When the (110) surface of ZrAlMoN3 (I4mm) (4.3 Å film) is calculated with r2SCAN meta-GGA, the avg. NN distance r$_{NN}$ is 2.033 Å, the slab thickness between the outermost nuclei is 2.441 Å and the smallest interatomic separation is 1.937 Å.

When the (11-20) surface of Bi (P63/mmc) (10.7 Å film) is calculated with r2SCAN meta-GGA (remark: doubtful), the vacuum work function is 3.99 eV. When Bi (R-3m) is measured, the work function is 4.23 eV (photoelectric).

When the (100) face of Ba$_2$SnBi$_2$ (Cmc2$_1$) (4.7 Å thin film) is calculated with r2SCAN meta-GGA, the ionization energy is 3.82 eV.

We ran r2SCAN meta-GGA on TiNbMo$_2$N$_4$ (P$\bar{6}$m2) and found that its density of states within about 0.4 eV of the Fermi energy is 0.376 states/eV per atom.

We ran PET-OMat-S (machine-learned potential) on ScMnNi3Cu3 (R3) and found that its mixing enthalpy with respect to R32 Sc$_2$Ni$_3$Cu$_3$ and R32 Mn$_2$Ni$_3$Cu$_3$ is 6.613 meV atom⁻¹.

When Tl incorporated on the In sublattice (TlIn) (site 2 of 4) in RhIn$_5$ (Pmma) (1 in every 20 substituted) is calculated with MS-B86bl, the density of states within about 0.4 eV of the Fermi energy is 0.353 states/eV per atom.

We ran r2SCAN meta-GGA on Ga incorporated on the W sublattice (GaW) in scheelite-type BaWO$_4$ (I4$_1$/a) (1 in every 4 substituted) and found that its lattice parameter a is 5.657 Å, its length of lattice vector c is 12.74 Å, its mean dopant–neighbour distance over the 4 closest atoms is 1.847 Å and its relative change in mean atomic volume is 0.744 %.

When the (11-20) surface of Ru2Ni3Cu2 (R-3m) (6.5 Å film) is calculated with MACE-MPA-0 (machine-learned potential), the surface energy σ is 2.20 J/m^2.